Calculated properties

[scalar-relativistic CCSD(T)] isolated neutral Sn–Lu diatomic system, lowest state found, head-on (180° c.m. scattering), c.m. energies (remark: not checked against measurements): apsis of the collision at 1 eV = 2.157 Å, apsis of the collision at 3 eV = 2.035 Å, apsis of the collision at 10 eV = 1.795 Å, apsis of the collision at 30 eV = 1.533 Å, apsis of the collision at 100 eV = 1.236 Å
[scalar-relativistic MP2] isolated neutral Ag–Ir diatomic system, lowest state found, head-on (180° c.m. scattering), c.m. energies (remark: not checked against measurements; lacks spin-orbit coupling, which matters here): apsis of the collision at 1 eV = 1.995 Å, apsis of the collision at 3 eV = 1.900 Å, apsis of the collision at 10 eV = 1.711 Å, apsis of the collision at 30 eV = 1.482 Å, apsis of the collision at 100 eV = 1.218 Å
[scalar-relativistic ωB97M-V] isolated neutral Sr–Pd diatomic system, lowest state found, head-on (180° c.m. scattering), c.m. energies (remark: not checked against measurements): apsis of the collision at 1000 eV = 0.671 Å, apsis of the collision at 3000 eV = 0.4748 Å
[scalar-relativistic Hartree-Fock] isolated neutral Na–As diatomic system, lowest state found, head-on (180° c.m. scattering), c.m. energies (remark: not checked against measurements): apsis of the collision at 1000 eV = 0.4491 Å, apsis of the collision at 3000 eV = 0.296 Å
[scalar-relativistic ωB97M-V] isolated neutral Sn–W diatomic system, lowest state found, head-on (180° c.m. scattering), c.m. energies (remark: not checked against measurements): apsis of the collision at 300 eV = 0.986 Å, apsis of the collision at 1000 eV = 0.741 Å, apsis of the collision at 3000 eV = 0.546 Å
[scalar-relativistic Hartree-Fock] isolated neutral Ar–Sn diatomic system, lowest state found, head-on (180° c.m. scattering), c.m. energies (remark: not checked against measurements): apsis of the collision at 1000 eV = 0.594 Å, apsis of the collision at 3000 eV = 0.3998 Å
[scalar-relativistic CCSD(T)] isolated neutral Ba–Ir diatomic system, lowest state found, head-on (180° c.m. scattering), c.m. energies (remark: not checked against measurements): apsis of the collision at 300 eV = 1.024 Å
[scalar-relativistic LDA] isolated neutral Rb–Rh diatomic system, lowest state found, head-on (180° c.m. scattering), c.m. energies (remark: not checked against measurements): apsis of the collision at 1 eV = 1.776 Å, apsis of the collision at 3 eV = 1.702 Å, apsis of the collision at 10 eV = 1.558 Å, apsis of the collision at 30 eV = 1.367 Å, apsis of the collision at 100 eV = 1.124 Å, apsis of the collision at 300 eV = 0.901 Å